Zn$_3$Y$_2$Si [#156] / r²SCAN / magnetic moment 0.00 μB/atom
TlReO$_4$ (thallous perrhenate) [#141] / r²SCAN / magnetic moment 0.00 μB/atom
MgPbK$_2$I$_6$ [#149] / r2SCAN+rVV10 / magnetic moment 0.00 μB/atom
CrAuS₂ [R3̄m] / r2SCAN+rVV10 / magnetic moment 0.00 μB/atom
In2IBr [Pmma] / optB86b-vdW / magnetic moment 0.00 μB/atom
Zn$_3$Y$_2$P$_4$ [#156] / r²SCAN / magnetic moment 0.00 μB/atom
BePtSi [#122] / r²SCAN / magnetic moment 0.00 μB/atom
InTlAs$_2$ [#115] / r2SCAN+rVV10 / magnetic moment 0.00 μB/atom